First-principles data

* BaSb in P-62m: r2SCAN+rVV10 and r2SCAN elastic stiffness C11 50.3 GPa, elastic stiffness C12 26.6 GPa, elastic stiffness C13 21.5 GPa, elastic stiffness C33 44.1 GPa, elastic stiffness C44 21.1 GPa
* CsMnP in P4/nmm, at 600 kelvin: r2SCAN+rVV10 median mean free path of heat carriers 16 nm, median group velocity v_g of the heat carriers 1.7 km/s, median phonon scattering time for heat-carrying modes 7.9 ps
* GaCrMoO6 in P4_2nm, at 600 kelvin: r2SCAN+U lattice thermal conductivity κ_L of an individual 100 nm crystallite along the a axis 3.8 W m-1 K-1, b-axis lattice thermal conductivity of a single 100 nm grain 3.8 W m-1 K-1, lattice contribution to the thermal conductivity along c within one grain of size 100 nm 3.4 W m-1 K-1
* cadmium tin phosphide chalcopyrite: r2SCAN+rVV10 u_rms of Cd along c at 298 K 0.122 angstrom, rms thermal displacement of Cd atoms normal to the c axis at 298 K 0.118 angstrom, u_rms of Sn along c at 298 K 0.093 angstrom, rms thermal displacement of Sn atoms normal to the c axis at 298 K 0.097 angstrom, u_rms of P along c at 298 K 0.101 angstrom, rms thermal displacement of P atoms normal to the c axis at 298 K 0.099 angstrom
* Al2CO (aluminum monoxycarbide) in P-4m2: r2SCAN static ε_r 11
* ZnAl2S4 in I-4: r2SCAN rms atomic displacement of zinc per Cartesian direction at 298 K 0.105 angstrom, rms atomic displacement of aluminum per Cartesian direction at 298 K 0.092 angstrom, rms atomic displacement of sulfur per Cartesian direction at 298 K 0.095 angstrom
* 10H-ZnS in P63mc, holes: r2SCAN with spin–orbit coupling S (600 K, doping 1e+18 cm⁻³) 671 μV/K, S (600 K, doping 1e+19 cm⁻³) 473 μV/K, S (600 K, doping 1e+20 cm⁻³) 282 μV/K
* GaGeAsS in P3m1: r2SCAN and r2SCAN+rVV10 optical permittivity ε_opt 8.34, lattice contribution to the static dielectric constant 1.66, refractive index n 2.89, Δn 0.489, normal-incidence reflectance below the band gap 0.236, optical polarizability 15.6 Å³ per formula unit